Q: What does HSE give for the (001) surface of Pd2Au2Al [I4/mmm] (9.0 Å film)?
A: The work function Φ is 4.80 eV.

Q: What does rMS-RPBEl give for the Pb_In defect in InPd₂Zr₃ [P4/mmm, No. 123] (1 in every 4 substituted)?
A: The DOS near EF (about ±0.4 eV) is 0.846 states/eV per atom.

Q: What does LDA give for the (10-11) surface of Pd2NiSn4 [R-3m] (14.4 Å film)?
A: The DOS near EF (about ±0.2 eV) is 0.470 states/eV per atom.

Task: estimate the MS0 result for the Ge_Al defect in AlB₂As₃ [I4̄m2, No. 119] (1 in every 9 substituted) (remark: doubtful: it includes the strain energy of another functional's geometry).
Answer: substitutional energy 1.93 eV

Q: What does r²SCAN give for the (0 1 0) facet of CaBaSi [Pnma, No. 62] (film thickness 5.0 Å)?
A: The nearest-neighbor distance averaged over all atoms is 3.012 angstrom, the vertical distance between the film's topmost and bottommost nuclei is 3.359 angstrom and the minimum atomic pair distance r_min is 2.905 angstrom.

Q: What does PET-OMAD-S (machine-learned potential) give for a neutral Y vacancy (16-fold site) in Y4Ni2InSn4 [P-1] (33-atom cell, from the pure elements)?
A: The defect formation energy is 2.99 eV.

Task: estimate the GAM result for the (112̄0) facet of LuKO₂ [R3̄m, No. 166] (film thickness 5.0 Å).
Answer: electron affinity χ 2.00 eV

Q: What does SevenNet-0 (machine-learned potential) give for the (101̄0) facet of CrTaN [P31m, No. 157] (film thickness 13.1 Å)?
A: The surface energy σ is 1.95 J m⁻².

Q: What does GAM give for the (010) surface of Ag2CdGeSe3Te [Cm] (12.6 Å film)?
A: The electron affinity χ is 4.58 eV.

Q: What does r²SCAN give for the neutral Oᵢ defect in Sc₃SiC [Pm3̄m, No. 221] (periodic cell with 40 atoms) (remark: doubtful: the cells may differ in a second way, such as a distortion that only some of them made, so their differences needn't come from the stated change)?
A: The DOS near EF (about ±0.4 eV) is 0.480 states/eV per atom.

Q: What does PBEsol+D3(BJ) give for Bi₂CuK₄Cs [R3̄m, No. 166]?
A: The volume is 34.9 Å³/atom.

Q: What does HSE give for PbSnCs₂Se₆ [P1, No. 1] (remark: doubtful: it relaxed to a cell whose proportions differ from the given one's by over 8%)?
A: The E_f is -0.67 eV/atom.

Task: estimate the r²SCAN result for the (1 1 0) facet of In₅Y₄Ba [P4/mmm, No. 123] (film thickness 8.0 Å).
Answer: work function Φ 3.54 eV

Q: What does HSE give for CoFe₂Hf₆N₆ [Fmmm, No. 69]?
A: The maximum local spin moment is 2.065 μ_B.

Q: What does r2SCAN+rVV10 give for the Nb_Pt defect in Cu3Au-type Cu₃Pt (1 in every 8 substituted) (remark: doubtful: the average over energy may be far from the value at the Fermi level itself, and can even change the other way)?
A: The DOS near EF (about ±0.4 eV) is 0.444 states/eV per atom.

Task: estimate the r²SCAN result for the neutral Va_Mo defect (site 2 of 6) in Mo₁₄VHf [Cmmm, No. 65] (periodic cell with 32 atoms).
Answer: average displacement of first-nearest-neighbor atoms away from the defect site -0.021 angstrom and largest displacement magnitude among host-lattice atoms 0.036 angstrom